First-principles data

Within rev-vdW-DF2, N₂H₄ on Ru(10-15) with 0.6 p-cymene nm⁻² preadsorbed (1.69 nm² cell, cymene: p-cymene) (remark: the search may have missed a lower arrangement of the layer) is found to have a minimum adsorbate–surface N–Ru distance of 2.19 Å, a max. N-H bond length (adsorbate) of 1.05 Å and a d(N–N) in the adsorbate of 1.47 Å.